{"compound": "aqueous [Ba(C3H2O4)(H2O)6]", "system": "dodecahedral, singlet, ligand bound by 2 carboxyl O; ligand, in any protonation state: malonate", "method": "B3LYP-D4/C-PCM with 12 explicit outer waters", "mean coordination bond length ⟨Ba–O(carboxyl)⟩ [angstrom]": 2.793, "average Ba–OH₂ bond length [angstrom]": 2.865, "number of hydrogen bonds donated to outer-sphere water molecules": 10, "n_HB accepted from outer-shell waters": 11}